{"compound": "bare NiAl(110)", "system": "recoil ejection of Ni from the surface, kick along the outward normal to the Ni atom, which has 4 Ni-Ni and 6 Ni-Al bonds to the surface and lies 0.17 Å below the highest atom, 0.92 nm² cell at 0 K, one trajectory after a recoil of 6.227 eV", "method": "r²SCAN molecular dynamics", "backward pull on the Ni atom 129.4 fs into the trajectory [eV/Å]": 0.68, "backward pull on the Ni atom 180.05 fs into the trajectory [eV/Å]": 0.35}